Calculated properties

- beta-MoGe<sub>2</sub>, Pt substitutional on Ge (Pt<sub>Ge</sub>), sublattice concentration 1/18: r²SCAN+SOC substitution energy 1.3 eV
- Hf<sub>5</sub>Si<sub>3</sub> (P6<sub>3</sub>/mcm), Ni substitutional on Si (Ni<sub>Si</sub>), sublattice concentration 1/12: r2SCAN substitution energy 1.6 eV
- Cr4BiSe8 (R-3m), Fe substituting for Cr (site 1 of 2), 1 in 8: PET-OMat-S (machine-learned potential) substitution energy 0.9 eV
- G-phase MnAl<sub>12</sub>, Pb substitutional on Al (Pb<sub>Al</sub>), sublattice concentration 1/24: optPBE-vdW (remark: doubtful: it includes the strain energy of another functional's geometry) substitution energy 1.6 eV
- Cd<sub>4</sub>HgZn<sub>3</sub>Se<sub>8</sub> (P3m1), Sb substitutional on Se (Sb<sub>Se</sub>) (site 4 of 8), sublattice concentration 1/24: MS1 (remark: doubtful: it includes the strain energy of another functional's geometry) substitution energy 2.4 eV
- Ta<sub>5</sub>As<sub>2</sub>P<sub>3</sub> (P-6m2), S substitutional on P (S<sub>P</sub>) (site 2 of 2), sublattice concentration 1/9: HSE06 (remark: doubtful: it includes the strain energy of another functional's geometry) substitution energy 0.1 eV
- brownmillerite Ca<sub>2</sub>Al<sub>2</sub>O<sub>5</sub>, Ag substitutional on Ca (Ag<sub>Ca</sub>), sublattice concentration 1/8: SCAN+rVV10 (remark: doubtful: it includes the strain energy of another functional's geometry) substitution energy 7.3 eV
- Co<sub>4</sub>Ga<sub>3</sub>Al (P4/mmm), Cu substitutional on Co (Cu<sub>Co</sub>) (next to 4 Al and 4 Ga), sublattice concentration 1/16: MACE-MPA-0 (machine-learned potential) substitution energy 0.7 eV
- Pb7S2Te5 (P-1), Na substituting for Pb (next to 6 Te), 1 in 14: optB86b-vdW (remark: doubtful: it includes the strain energy of another functional's geometry) substitution energy -0.4 eV
- Si<sub>5</sub>C (Cm), Al substitutional on Si (Al<sub>Si</sub>) (site 3 of 10), sublattice concentration 1/30: PET-MAD-S 1.6 (machine-learned potential) substitution energy -0.2 eV
- SrCoRuGe2 (I-4m2), Pt substituting for Co, 1 in 5: PET-OMat-S (machine-learned potential) substitution energy -1.2 eV
- graphite (C) (P63/mmc), Al substituting for C (site 1 of 2), 1 in 48: r²SCAN+rVV10 (remark: doubtful: the cell's symmetry or starting geometry may have kept it from a lower structure) substitution energy 7.4 eV